First-principles data

otherwise clean InP(110), reaction AsHC(CH3)3* → AsH* + H* + CH2C(CH3)2(g) (β-hydride elimination; the group's β H atom goes to a surface P atom that is bonded to its site) at two bonded surface atoms (In-AsHC(CH3)3 and P-H), 1.47 nm² cell | r²SCAN+rVV10 | transition-state interatomic distance of the H–P bond made in the reaction 1.75 angstrom | TS bond length of the C–H bond that is cleaved 1.34 angstrom | TS bond length of the shorter of the two As–C bonds that are cleaved 3.55 angstrom | TS bond length of the longer of the two As–C bonds that are cleaved 4.28 angstrom | lower limit of the transition-state imaginary frequency 816 cm^-1